First-principles data

An atomically thin sheet of InGeTe [#166] (layer count 2) was studied in rVV10, where its cleaving energy equals 0.35 J/m².
The (100) face of InCu3Se4 [#121] (5.6-Å-thick slab) was studied in r²SCAN, where its average nearest-neighbor distance equals 2.331 Å, its extent of the slab's atomic coordinates along the surface normal equals 5.274 Å and its shortest interatomic distance equals 2.248 Å.
Within r2SCAN+D3(BJ)-ATM, the (010) surface of NbVC [C2/m] (7.5 Å film) is found to have an electronic DOS in a window of about ±0.2 eV centered on the Fermi energy of 0.635 states/eV per atom.
Bi_Pt in L12 InPt3 [#221] (Bi doping level: 4.17%) was studied in HSE, where its electronic DOS in a window of about ±0.4 eV centered on the Fermi energy equals 0.377 states/eV per atom.
InPdTiMg [#99] was studied in r²SCAN, where its electronic DOS in a window of about ±0.4 eV centered on the Fermi energy equals 0.729 states/eV per atom.
Mo2GaB [P63/mmc] was studied in GGA-PBEsol, where its lowest q = 0 optical phonon frequency ν_opt (minus sign if imaginary) equals 92.41 cm^-1.
In_Si in Ni3RuSi8 [#69] (on 1 of 16 sublattice sites) was studied in r²SCAN, where its electronic DOS in a window of about ±0.4 eV centered on the Fermi energy equals 0.239 states/eV per atom.
The (100) surface of InGaBSb3 [Imm2] (6.2 Å film) was studied in PET-MAD-S 1.6 (machine-learned potential), where its E_surf equals 0.57 J/m².